DFT results

Q: What does HSE06@PBE give for a 2D sheet of ordered In₀.₅Ga₀.₅S (remark: doubtful)?
A: The IP is 6.73 eV.

Task: estimate the DFT (PBE) result for Nb4AlGaC2 (space group P-3m1) (2 + 2 superlattice).
Answer: density of electronic states g(E) within roughly 0.4 eV on either side of the Fermi level 0.398 states/eV per atom

Task: estimate the hybrid DFT (HSE06) result for a 2D sheet of InS (indium(II) sulfide) (two layers, turned 180°, S over S).
Answer: IP 6.70 eV

Task: estimate the r²SCAN+rVV10 result for a 2D sheet of InSe (indium(II) selenide) (two layers, turned 180°, Se over Se).
Answer: IP 6.05 eV

Q: What does DFT (PBE) give for monoclinic Au1 Cu2 Pd1 Sn4 (space group P2/m, no. 10) (1 + 1 superlattice)?
A: The volume is 20.8 Å³/atom.

Task: estimate the PET-OMAD-S (machine-learned potential) result for trigonal ordered Na₀.₅Li₀.₅Se (space group P3m1, no. 156).
Answer: ΔE_f -0.82 eV/atom

Task: estimate the DFT (PBEsol) result for NaLaTiSnO6 (space group P4mm) (1 + 1 superlattice).
Answer: volume 12.4 Å³/atom

Q: What does DFT (r2SCAN) give for Ta3Nb3C2N4 (space group Pmm2) (1 + 1 superlattice)?
A: The density of electronic states g(E) within roughly 0.4 eV on either side of the Fermi level is 0.375 states/eV per atom.

Task: estimate the rSCAN result for trigonal Pt1 S1 Te1 (space group P3m1, no. 156).
Answer: density of electronic states g(E) within roughly 0.4 eV on either side of the Fermi level 0.236 states/eV per atom

Task: estimate the DFT (r2SCAN) result for CuAu-ordered Ga2SbAs (space group P-4m2) (1 + 1 superlattice) (remark: doubtful: the k-mesh, or the interpolation on it, may be too coarse).
Answer: θ_D from elastic constants 302.7 K

Q: What does DFT (PBEsol) give for Ga3P2As (space group P-4m2)?
A: The ΔE_f is -0.37 eV/atom.

Task: estimate the PBE+D3(BJ) result for trigonal ordered ZrS₀.₅Se₁.₅ (space group P3m1, no. 156).
Answer: ΔE_f -1.42 eV/atom